DFT results

We ran PET-OMat-S (machine-learned potential) on the rhenium tin telluride ReSnTe4 in P3m1, trigonal (remark: doubtful: it includes the strain energy of another functional's geometry) and found that its heat of formation is 0.1 eV/atom.
When Sn8SiC in Imm2, orthorhombic is calculated with DFT (LDA), the heat of formation is 0.4 eV/atom.
We ran PET-MAD-S 1.6+D3(BJ) (machine-learned potential) on Al2ScInN4 in R3m and found that its heat of formation is -1.2 eV/atom.
When intermetallic LaY in R-3m, rhombohedral is calculated with DFT-PBE, the heat of formation is 0.0 eV/atom.
When intermetallic HfNbAl6 in C2/m, monoclinic is calculated with DFT-PBEsol, the heat of formation is -0.4 eV/atom.
When Ta2NbN3 in P-62m is calculated with DFT-PBE, the heat of formation is -1.2 eV/atom.
We ran PBE+U on EuGe2P2 in P42mc and found that its heat of formation is -0.5 eV/atom.
When intermetallic Ba4TlCdSn2 in R-3m, rhombohedral is calculated with DFT (r2SCAN), the heat of formation is -0.6 eV/atom.